Calculated properties

Ca4NpN4 (C2/m) | r2SCAN meta-GGA | mean Bader charge on calcium atoms: 1.35 e | mean Bader charge on neptunium atoms: 2.21 e | mean Bader charge on nitrogen atoms: -1.74 e
Cs2Mg5Sn3 (I4/mmm, #139) | r2SCAN meta-GGA | mean Bader basin volume V_Bader of Cs: 43.6 Å³ | mean Bader basin volume V_Bader of Mg: 8.8 Å³ | mean Bader basin volume V_Bader of Sn: 61.3 Å³
Li3BN2 (lithium boron nitride) (I41/amd, #141) | r2SCAN meta-GGA | electron mass m* in the basal (ab) plane: 1.1 m0 | me* along c: 0.64 m0
Y3ZnC (Pnma) | r2SCAN meta-GGA | shortest Y–C distance: 2.47 Å | shortest Y–Zn distance: 2.92 Å
C2Sc3Zn (P63/mmc, #194) | r2SCAN meta-GGA | shortest Sc–C distance: 2.21 Å | shortest Sc–Zn distance: 3.05 Å
La2Am (R-3m) | r2SCAN meta-GGA | density of states at the Fermi level with spin-orbit coupling: 1.12 per eV per atom
C10H18CuN4O14P4 (P-1) | r²SCAN+rVV10 | density of states effective mass for electrons: 13 m0 | conduction-band effective DOS at 300 K: 1.2e+21 cm⁻³ | energy of the next same-spin conduction band above the lowest conduction band: 2.64 eV | ΔE from CBM to opposite-spin CBM: 2.66 eV | mh*: 13 m0 | mdh*: 5.7 m0
Ca2GeNi2 (Fdd2, #43) | r2SCAN meta-GGA | shear modulus: 29.7 GPa | Young's modulus: 77.8 GPa | Poisson's ratio ν: 0.31 | calculated density: 4.71 g cm⁻³ | bulk modulus (K): 67.3 GPa | AU: 0.34
Cl6K2Th (P21/c, #14) | r²SCAN+rVV10 shifted to the HSE06 gap | direct optical absorption onset E_onset at 1 μm⁻¹: 6.80 eV | computed absorption edge offset above Eg: 0.20 eV | direct optical absorption onset E_onset at 10 μm⁻¹: 6.85 eV | optical absorption coefficient for vertical transitions at a wavelength of 589 nm: 0.00 per μm | theoretical maximum power conversion efficiency of a 0.5 μm thick solar cell from direct absorption: 0.0 %
C3NTi4 (Pm-3m, #221) | r2SCAN meta-GGA | electric field gradient Vzz at C: -0.08 ×10²¹ V/m² | C-site field-gradient asymmetry parameter: 0.00 | electric field gradient Vzz at N: 0.00 ×10²¹ V/m²
IrLa4NSe2 (P2/m, #10) | r²SCAN+rVV10 | atomic volume: 25.5 Å3/atom
In4SnSr2Zn3 (P-4m2, #115) | r2SCAN meta-GGA | reflectivity at 450 nm: 65 % | reflectivity at 550 nm: 58 % | reflectivity at 633 nm: 60 % | reflectivity at 650 nm: 61 %